Simulation summary

Within DFT-r2SCAN, Si0.81Ca0.19O0.301N1.006 glass (remark: a learned potential made the glass) is found to have a static dielectric constant of 9.67.
Ge32Te58Se10 glass was studied in DFT-r2SCAN (remark: a learned potential made the glass), where its static dielectric constant equals 24.8.